DFT results

## non-crystalline SiO$_{2}$ with 4.1 surface OH groups per square nanometer, reaction CCTBA → Co2(CO)5(C6H10)* + CO (CCTBA = dicobalt hexacarbonyl tert-butylacetylene) at a full inhibitor layer of (dimethylamino)trimethylsilane (bound by SiMe3(NMe2) + H* → SiC3H9* + C2H7N; 2.8 per nm²), 1.45 nm² supercell, gas pressure 10 Pa
transition-state theory on optB88-vdW//r2SCAN+rVV10 results
remark: not checked against measurements; from a constrained structure, not a true saddle; one patch of a glass that a learned potential made; the final products' energy is unknown; the slab has a lower form; with estimated vibrations
log10(r$_{net}$ / s⁻¹) per site at 150 °C, competing reactions neglected: -39.0
log10(r$_{net}$ / s⁻¹) per site at 250 °C, competing reactions neglected: -31.7
log10(r$_{net}$ / s⁻¹) per site at 350 °C, competing reactions neglected: -26.6

## clean (100)-oriented TiN surface, reaction [C2H6N]* + WCl5 → Cl* + [C2H6N]WCl4* at a full inhibitor layer of bis(dimethylamino)dimethylsilane (bound by SiMe2(NMe2)2 → SiC4H12N* + C2H6N*; 1.1 per nm²), 1.78 nm² supercell, gas pressure 10 Pa
transition-state theory on optB88-vdW//r2SCAN+rVV10 results
remark: not checked against measurements; from a constrained structure, not a true saddle; in the adsorbed product the ligand only bridges to the surface; its electronic state is in doubt; no saddle was found; other bonds change too; with estimated vibrations
log10(r$_{net}$ / s⁻¹) per site at 250 °C, competing reactions neglected: 4.1
log10(r$_{net}$ / s⁻¹) per site at 400 °C, competing reactions neglected: 4.0
log10(r$_{net}$ / s⁻¹) per site at 550 °C, competing reactions neglected: 4.0

## bare W(110), reaction C2H5S* + H2 → EtSH + H* at a full inhibitor layer of ethanethiol (bound by EtSH → C2H5S* + ½ H2; 6.1 per nm²), 1.48 nm² cell, gas at 10 Pa
transition-state theory on optB88-vdW//r2SCAN+rVV10 results
remark: r2SCAN+rVV10 missed its lab check on layers' densities and losses; a higher saddle may lie on the way; an unconfirmed saddle; the loss may only thin the layer; the saddle covers only an earlier part of the step
log10(r$_{net}$ / s⁻¹) per site at 150 °C, competing reactions neglected: -12.0
log10(r$_{net}$ / s⁻¹) per site at 250 °C, competing reactions neglected: -8.4
log10(r$_{net}$ / s⁻¹) per site at 350 °C, competing reactions neglected: -6.0
log10(r$_{net}$ / s⁻¹) per site at 450 °C, competing reactions neglected: -4.2

## non-crystalline HfO$_{2}$ with 6.7 surface OH groups per square nanometer, reaction Hf(NMe2)4 → HfC8H24N4(H)* (in which the surface's O-H bond parts, with what it took from the surface in brackets; Hf(NMe2)4 = tetrakis(dimethylamido)hafnium) at a full inhibitor layer of dichlorodimethylsilane (bound by SiMe2Cl2 + H* → SiC2H6Cl* + HCl; 3.3 per nm²), 1.19 nm² supercell, gas pressure 10 Pa
transition-state theory on optB88-vdW//r2SCAN+rVV10 results
remark: not checked against measurements; one patch of a glass that a learned potential made; the product can fall back, so it assumes a further step that takes 1 s; with estimated vibrations
log10(r$_{net}$ / s⁻¹) per site at 150 °C, competing reactions neglected: -14.4
log10(r$_{net}$ / s⁻¹) per site at 250 °C, competing reactions neglected: -15.7
log10(r$_{net}$ / s⁻¹) per site at 350 °C, competing reactions neglected: -16.5

## clean (0001) surface of ruthenium, reaction CoCp2 → C10H9Co* + H* (by C-H scission; CoCp2 = bis(cyclopentadienyl)cobalt) at a full inhibitor layer of (dimethylamino)trimethylsilane (bound by SiMe3(NMe2) → SiC5H14N* + ½ H2; 1.9 per nm²), 1.57 nm² supercell, gas pressure 10 Pa
transition-state theory on rev-vdW-DF2//r2SCAN+rVV10 results
remark: not checked against measurements; an unconfirmed saddle; assumes that the H is carried off; its electronic state is in doubt; the inhibitors move aside, over an unknown barrier; with estimated vibrations
log10(r$_{net}$ / s⁻¹) per site at 150 °C, competing reactions neglected: -0.6
log10(r$_{net}$ / s⁻¹) per site at 250 °C, competing reactions neglected: -0.7
log10(r$_{net}$ / s⁻¹) per site at 350 °C, competing reactions neglected: -0.7

## bare Cu(111), reaction [C6H6N]* + Ru(EtCp)(dmpd) → dmpd* + [C6H6N]Ru(EtCp) (Ru(EtCp)(dmpd) = (2,4-dimethylpentadienyl)(ethylcyclopentadienyl)ruthenium) at a full inhibitor layer of aniline (bound by aniline → C6H6N* + ½ H2; 5.4 per nm²), less one molecule per cell,, 1.48 nm² cell, gas at 10 Pa
transition-state theory on rev-vdW-DF2//r2SCAN+rVV10 results
remark: not checked against measurements; a higher saddle may lie on the way; a surface atom is drawn up, over an unknown barrier; no saddle was found; the products lie above the transition state; with estimated vibrations
log10(r$_{net}$ / s⁻¹) per site at 150 °C, competing reactions neglected: -45.6
log10(r$_{net}$ / s⁻¹) per site at 250 °C, competing reactions neglected: -36.6
log10(r$_{net}$ / s⁻¹) per site at 350 °C, competing reactions neglected: -30.4